First-principles data

Task: estimate the r²SCAN+rVV10 result for Ag2MnSnSe4 (space group Pmn21).
Answer: crystallographic density D_x 5.52 g/cm³, formation energy ΔE_cp relative to the most competing phases 22 meV atom⁻¹ and cohesive energy E_c 3.43 eV per atom

Task: estimate the r²SCAN+U result for Ni2Mg4SiO8 (space group I4/mmm, tetragonal).
Answer: crystallographic density D_x 4.32 g/cm³ and formation energy ΔE_cp relative to the most competing phases 40 meV atom⁻¹

Task: estimate the PBE result for cubic BiLi3.
Answer: crystallographic density D_x 5.02 g/cm³, formation energy ΔE_cp relative to the most competing phases -62 meV atom⁻¹ and cohesive energy E_c 2.38 eV per atom
When it is measured, the density is 5.03 g/cm³ (X-ray density).

Q: What does r2SCAN give for CaGeF6 (space group Imma, orthorhombic)?
A: The crystallographic density D_x is 2.26 g/cm³, the formation energy ΔE_cp relative to the most competing phases is 111 meV atom⁻¹ and the cohesive energy E_c is 4.59 eV per atom.

Q: What does r²SCAN+rVV10 give for RuAs (space group Pnma)?
A: The crystallographic density D_x is 9.69 g/cm³, the formation energy ΔE_cp relative to the most competing phases is 30 meV atom⁻¹, the cohesive energy E_c is 5.20 eV per atom and the density of states at the Fermi level is 0.17 per eV per atom.

Q: What does r2SCAN give for Ni5Li3Si2 (space group R-3m, rhombohedral)?
A: The crystallographic density D_x is 5.93 g/cm³, the cohesive energy E_c is 4.10 eV per atom and the density of states at the Fermi level is 0.349 per eV per atom.

Q: What does r2SCAN give for MnTc2B3 (space group Cmcm, orthorhombic)?
A: The crystallographic density D_x is 8.29 g/cm³, the formation energy ΔE_cp relative to the most competing phases is 4 meV atom⁻¹, the cohesive energy E_c is 6.15 eV per atom and the density of states at the Fermi level is 0.35 per eV per atom.

Q: What does r²SCAN+U give for Ni2O3 (space group R-3c, rhombohedral)?
A: The crystallographic density D_x is 6.03 g/cm³ and the density of states at the Fermi level is 0.303 per eV per atom.
Experimentally, Ni2O3 (phase not stated) has a density of 4.8 g/cm³.